Computed values

gas-phase reaction SiCl3N(C(CH3)(NCH3))(CH3) → SiCl3NC(CH3)(NCH3) + CH3
functional: a collision-limit estimate on ωB97M-V//PBE0-D3(BJ) with Lindemann falloff
remark: not checked against measurements
log k upper limit (base 10, k in s⁻¹) at 300 °C and 100 Pa N2: -13.3

gas-phase reaction AlBrI2 → AlBrI + I
functional: a collision-limit estimate on r2SCAN-D4//PBE0-D3(BJ) with Lindemann falloff
remark: not checked against measurements
log k upper limit (base 10, k in s⁻¹) at 300 °C and 100 Pa N2: -15.1